Formula & Space group & Case & Method & one-dimensional root-mean-square displacement of lithium at 0 K from r2SCAN+U [angstrom] & one-dimensional root-mean-square displacement of lithium at 298 K from r2SCAN+U [angstrom] \\
\hline
Li$_2$Co$_3$O$_6$ & No. 12 & element: Li & harmonic phonons (r2SCAN+U, with PBEsol+U's Born charges) & 0.0917 & 0.126 \\